The reaction [CH3O3S]* + HfCl4 → Cl* + [CH3O3S]HfCl3* at a full inhibitor layer of methanesulfonic acid (bound by MeSO3H → CH3SO3* + ½ H2; 5.4 per nm²) on bare (111) face of copper (1.48 nm² periodic slab model) was studied in r2SCAN+rVV10 (remark: the reference layer relaxed to a lower form), where its partial charge of the reacting Cu atom at the transition state from Bader analysis equals 0.07 e, its partial charge of the reacting O atom at the transition state from Bader analysis equals -1.38 e, its partial charge of the reacting Hf atom at the transition state from Bader analysis equals 2.50 e and its partial charge of the reacting Cl atom at the transition state from Bader analysis equals -0.61 e.